Calculated properties

| compound | space group | functional | Hill shear modulus [GPa] | E_Hill [GPa] | C11 [GPa] | C12 [GPa] | C13 [GPa] | C33 [GPa] |
|---|---|---|---|---|---|---|---|---|
| Co₂FeZn | P4/mmm, No. 123 | PET-OMat-S (machine-learned potential) | 64.74 | 171.0 | 276.7 | 61.15 | 144.7 | 179.7 |